First-principles data

r²SCAN run on W3Cr5(031) in Amm2 finished: surface energy = 3.22 J/m²
HSE06 run on zinc blende BeS in F-43m finished: complexity factor of the holes in HSE06 = 2.4, hole mass in HSE06, in the lightest direction = 0.77 mₑ, hole mass in HSE06, in the heaviest direction = 0.77 mₑ, least vertical distance from the holes' band to the next, near its edge, in HSE06 = 0.00 eV, assured complexity factor of the holes in HSE06 = 2.4, assured density-of-states mass of the holes in HSE06 = 1.38 mₑ
derived from HSE06, and from the study of doping limits (r²SCAN+rVV10, against HSE06's band edges) run on CuBe2GaTe4 in I-4 finished: span between the two doping limits = 0.96 eV
r²SCAN+rVV10 run on rock-salt InSb in Fm-3m finished: magnetic moment = 0.00 μB per atom
PBEsol run on Sr5Tl3 in I4/mcm, (001) surface finished: surface energy = 0.46 J/m²
r²SCAN run on Sc2ZrOs2Cd in P4/mmm finished: formation energy = -0.53 eV per atom
r²SCAN+rVV10 run on Ge2SiSe6(131) in C2/c (remark: perhaps lowered by a distortion) finished: surface energy = 0.43 J/m²
the study of a magnetic slab (r²SCAN) run on L21 Rh2FeSn finished: rise of the most magnetic element's moment at the face = 0.15 μB